Calculated properties

When an isolated sheet of monoclinic ScSbSeTe2 in Cm (1 monolayer) is calculated with PBE+D3(BJ), the mean NN distance is 2.881 angstrom, the vertical distance between the top and bottom atoms is 6.900 angstrom, the a-axis length is 3.899 angstrom and the cell parameter along the b axis is 13.79 angstrom.
We ran r2SCAN meta-GGA on the (100) surface plane of orthorhombic HfZr3N4 in Imm2 (film thickness 6.3 Å) and found that its mean NN distance is 2.135 angstrom, its extent of the slab's atomic coordinates along the surface normal is 4.673 angstrom and its min. internuclear distance is 2.062 angstrom.
When the (10-10) surface plane of wurtzite gallium arsenide (film thickness 10.6 Å) is calculated with DFT (PBE), the mean NN distance is 2.462 angstrom, the extent of the slab's atomic coordinates along the surface normal is 8.763 angstrom and the min. internuclear distance is 2.404 angstrom.
We ran DFT (PBEsol) on the (11-20) surface plane of wurtzite aluminum phosphide in P6_3mc (film thickness 17.4 Å) and found that its mean NN distance is 2.346 angstrom, its extent of the slab's atomic coordinates along the surface normal is 15.78 angstrom and its min. internuclear distance is 2.299 angstrom.
When the (11-20) surface of AgAlS2 in P3m1 (8.7 Å film) is calculated with DFT (PBEsol), the mean NN distance is 2.318 angstrom, the extent of the slab's atomic coordinates along the surface normal is 7.467 angstrom and the min. internuclear distance is 2.257 angstrom.
When an isolated sheet of monoclinic TaSnTe4 in P2/m (1 monolayer) is calculated with rVV10, the mean NN distance is 2.862 angstrom, the vertical distance between the top and bottom atoms is 3.553 angstrom, the a-axis length is 3.864 angstrom and the cell parameter along the b axis is 7.471 angstrom.
When a film, in (0001) orientation, of Y (yttrium) (thickness ~11 Å, La replacing the outermost Y atoms) is calculated with DFT (PBEsol), the mean NN distance is 3.504 angstrom, the vertical distance between the top and bottom atoms is 8.475 angstrom and the shortest interatomic distance between a substituted site and the remainder of the film is 3.504 angstrom.
We ran PBE+D3(BJ) on an isolated sheet of hexagonal SnSSe in P6_3mc (2L) and found that its mean NN distance is 2.642 angstrom, its vertical distance between the top and bottom atoms is 8.986 angstrom and its mean interlayer spacing ⟨d⟩ is 5.906 angstrom.
We ran DFT (PBE) on the (101) surface plane of CuAu-type NaBi (film thickness 14.1 Å) and found that its mean NN distance is 3.306 angstrom, its extent of the slab's atomic coordinates along the surface normal is 11.25 angstrom and its min. internuclear distance is 3.182 angstrom.
We ran DFT (PBEsol) on the (11-20) surface plane of rhombohedral Ga3AlP2As2 in R3m (film thickness 9.8 Å) and found that its mean NN distance is 2.374 angstrom, its extent of the slab's atomic coordinates along the surface normal is 8.528 angstrom and its min. internuclear distance is 2.312 angstrom.
We ran DFT (PBEsol) on the (111) surface plane of cuprite-type silver oxide (film thickness 10.9 Å) and found that its mean NN distance is 2.041 angstrom, its extent of the slab's atomic coordinates along the surface normal is 9.500 angstrom and its min. internuclear distance is 2.013 angstrom.
We ran DFT (PBEsol) on the (11-20) surface plane of rhombohedral LaNi2Si in R-3m (film thickness 8.0 Å) and found that its mean NN distance is 2.447 angstrom, its extent of the slab's atomic coordinates along the surface normal is 6.121 angstrom and its min. internuclear distance is 2.286 angstrom.
We ran r2SCAN+rVV10 on a sheet of PbBr2 in P3m1 (4 layers) and found that its mean NN distance is 3.041 angstrom, its vertical distance between the top and bottom atoms is 22.13 angstrom and its mean interlayer spacing ⟨d⟩ is 6.261 angstrom.
When the (11-20) surface plane of hexagonal FeCo2 in P-6m2 (film thickness 7.3 Å) is calculated with DFT (PBEsol), the mean NN distance is 2.361 angstrom, the extent of the slab's atomic coordinates along the surface normal is 6.446 angstrom and the min. internuclear distance is 2.317 angstrom.
When the (010) surface plane of orthorhombic TiGeO4 in Cmmm (film thickness 9.6 Å) is calculated with DFT (PBEsol), the mean NN distance is 1.881 angstrom, the extent of the slab's atomic coordinates along the surface normal is 8.926 angstrom and the min. internuclear distance is 1.812 angstrom.
We ran DFT (PBE) on the (100) surface plane of orthorhombic NbMoPd2Si2 in Pmn2_1 (film thickness 7.4 Å) and found that its mean NN distance is 2.450 angstrom, its extent of the slab's atomic coordinates along the surface normal is 5.797 angstrom and its min. internuclear distance is 2.375 angstrom.
We ran DFT (PBEsol) on the (100) surface plane of orthorhombic CdHgTe2 in Pmn2_1 (film thickness 9.2 Å) and found that its mean NN distance is 2.769 angstrom, its extent of the slab's atomic coordinates along the surface normal is 7.328 angstrom and its min. internuclear distance is 2.752 angstrom.
When a film, in (001) orientation, of Ni (nickel) (thickness ~9 Å, Pd replacing the outermost Ni atoms) is calculated with DFT (PBEsol), the mean NN distance is 2.448 angstrom, the vertical distance between the top and bottom atoms is 7.373 angstrom and the shortest interatomic distance between a substituted site and the remainder of the film is 2.614 angstrom.
We ran DFT-LDA on the (11-20) surface plane of hexagonal HfWN2 in P-6m2 (film thickness 4.4 Å) and found that its mean NN distance is 2.071 angstrom, its extent of the slab's atomic coordinates along the surface normal is 2.933 angstrom and its min. internuclear distance is 1.998 angstrom.
When the (010) surface plane of monoclinic Ge2BiSbTe5 in Cm (film thickness 12.1 Å) is calculated with r2SCAN meta-GGA, the mean NN distance is 2.793 angstrom, the extent of the slab's atomic coordinates along the surface normal is 9.757 angstrom and the min. internuclear distance is 2.719 angstrom.
When an isolated sheet of monoclinic WSeS (tungsten sulfoselenide) in C2/m (2L) is calculated with r2SCAN+D3(BJ), the mean NN distance is 2.443 angstrom, the vertical distance between the top and bottom atoms is 9.859 angstrom and the mean interlayer spacing ⟨d⟩ is 6.431 angstrom.
We ran DFT (PBE) on the (0001) surface of Lu in P63/mmc (8.2 Å film) and found that its mean NN distance is 3.369 angstrom, its extent of the slab's atomic coordinates along the surface normal is 5.381 angstrom and its min. internuclear distance is 3.369 angstrom.
When the (001) surface plane of orthorhombic TaNb2CN2 in Immm (film thickness 14.0 Å) is calculated with DFT (PBEsol), the mean NN distance is 2.144 angstrom, the extent of the slab's atomic coordinates along the surface normal is 12.38 angstrom and the min. internuclear distance is 2.070 angstrom.
When a film, in (100) orientation, of Ta3B2 (thickness ~9 Å, Mo replacing the outermost Ta atoms) is calculated with DFT (PBE), the mean NN distance is 2.160 angstrom, the vertical distance between the top and bottom atoms is 7.851 angstrom and the shortest interatomic distance between a substituted site and the remainder of the film is 2.254 angstrom.